Computed values

At the r2SCAN meta-GGA level, Ti2BN in P-3m1 (remark: the magnetic order is undecided) shows a maximum local magnetic moment of 0.17 μB, a magnetization of 0.09 T, a magnitude of the spin polarisation P at the Fermi energy of 28 % and an energy of the lowest non-ferromagnetic order relative to the ferromagnetic state of 1 meV per magnetic atom.